According to HISS, the (11-20) surface of Li4SrAs2 (R-3m) (4.4 Å film) has a valence band maximum below the vacuum level of 3.4 eV.
According to r²SCAN, ordered Mg₀.₄Hg₀.₂Zn₀.₄Se(1 0 0) (I4̄m2, no. 119) (4.1 Å film) has a valence band maximum below the vacuum level of 5.7 eV.
At the HSEsol level, the (100) surface of Fr5Br4I (Immm) (10.5 Å film) shows a valence band maximum below the vacuum level of 5.7 eV.
According to HISS, a two-dimensional structure of Sb₂S₂Te (R3m, no. 160) (2 layers) (remark: doubtful) has a valence band maximum below the vacuum level of 4.6 eV.
At the PBEsol+D3 level, Mg₂SrO₃(0 1 0) (Immm, no. 71) (4.1 Å film) shows a valence band maximum below the vacuum level of 4.7 eV.
At the PBEsol level, ZnSrO₂(1 0 0) (Pnma, no. 62) (8.7 Å film) shows a valence band maximum below the vacuum level of 5.1 eV.
At the LDA level, TlKO₂(112̄0) (R3̄m, no. 166) (3.4 Å film) shows a valence band maximum below the vacuum level of 4.8 eV.
At the r²SCAN level, AgScF₄(0 1 0) (P2₁/c, no. 14) (12.9 Å film) shows a valence band maximum below the vacuum level of 6.7 eV.
According to rVV10, a two-dimensional structure of ordered AuBr₀.₅I₀.₅ (P4₂cm, no. 101) (2 layers) (remark: doubtful) has a valence band maximum below the vacuum level of 4.5 eV.
According to HSE06, a two-dimensional structure of InSbGeTe₄ (remark: doubtful) has a valence band maximum below the vacuum level of 5.1 eV.
According to r²SCAN, SnAlBaH(112̄0) (P3m1, no. 156) (9.1 Å film) has a valence band maximum below the vacuum level of 3.9 eV.
According to r²SCAN, a (110) film of In2PSb (about 9 Å thick, with N for the outermost P) has a valence band maximum below the vacuum level of 4.8 eV.